alpha-quartz silicon dioxide, Zr incorporated on the Si sublattice next to Al incorporated on the Si sublattice (Zr_Si–Al_Si), charge 0, C1 symmetry, local vibrational mode: the only one, mostly of atoms other than the defect's Al, in a phonon gap
functional: PBEsol at r²SCAN's lattice
remark: its lab check passed, but had no case like this
mode frequency (harmonic): 984 cm-1

β-Si3N4(0001) covered with NH2 (6.0 nm⁻²) and NH (6.0 nm⁻²), band of the symmetric N-H stretch of weakly hydrogen-bonded NH2 bonded to Si (7 modes per cell) at the reacting site before the step N-H* + HfI4 → N-HfI3* + HI, cell area 1.5 nm²
functional: r²SCAN+rVV10
remark: such values missed their lab check in r2SCAN+rVV10
intensity-weighted band center in the harmonic approximation: 3499 cm-1
harmonic wavenumber after deuteration (H → D): 2529 cm-1

B3 aluminum arsenide, vacancy on the Al sublattice next to O incorporated on the As sublattice (V_Al–O_As), charge 0, C3v symmetry, local vibrational mode: the highest of 5, 2-fold degenerate
functional: PBEsol at r²SCAN's lattice
remark: the ground state's spin is unsure
ω_harm (64-site cell, 1 k-point): 471 cm-1

uncovered (110) face of molybdenum, band of the rock of NH2 bonded to two Mo (mixed with the twist of NH2 bonded to two Mo; 2 modes per cell) at the reacting site after the step N2H4 → NH2* + NH2* (N2H4 dissociates at its N-N bond), cell area 1.1 nm²
functional: rev-vdW-DF2
remark: such values missed their lab check in r2SCAN+rVV10; the product may have lower forms
intensity-weighted band center in the harmonic approximation: 604 cm-1

amorphous InGaZnO4 surface model (OH coverage = 6.9 nm⁻²), band of the bend of OH bonded to Ga and In (the higher in wavenumber of 2 such; one mode per cell) at the reacting site after the step O-GaMe2* + H2O → O-GaMe(OH)* + CH4 (earlier: GaMe3 binds at O-H and loses Me as CH4), cell area 1.2 nm²
functional: r²SCAN+rVV10
remark: such values missed their lab check in r2SCAN+rVV10; one small patch, and a learned potential made the glass; the product may have lower forms
harmonic normal-mode frequency: 1017 cm-1
harmonic wavenumber after deuteration (H → D): 761 cm-1

wurtzite aluminum nitride in P63mc, C incorporated on the N sublattice next to C incorporated on the N sublattice (C_N–C_N), charge +3, Cs symmetry, local vibrational mode: the only one, mainly a stretch of C-C
functional: DFT-r2SCAN
mode frequency (harmonic): 1425 cm-1
ω_harm (both defect ¹²C → ¹³C): 1369 cm-1

ferroelectric orthorhombic hafnia, vacancy on the Hf sublattice next to Si incorporated on the Hf sublattice (V_Hf–Si_Hf), charge -4, C1 symmetry, local vibrational mode: the highest of 3, mainly a stretch of O-Si
functional: PBEsol at r²SCAN's lattice
remark: its lab check passed, but had no case like this
mode frequency (harmonic): 1025 cm-1

OH-covered β-Ga2O3(010) with 5.8 terminal OH nm⁻² and 5.8 bridging OH nm⁻², band of the bend of OH bonded to two Ga (mixed with the Ga-O stretch of OH bonded to Ga; the 6th highest in wavenumber of 6 such; 2 modes per cell), cell area 1.4 nm²
functional: DFT-PBEsol
remark: such values missed their lab check in r2SCAN+rVV10
intensity-weighted band center in the harmonic approximation: 817 cm-1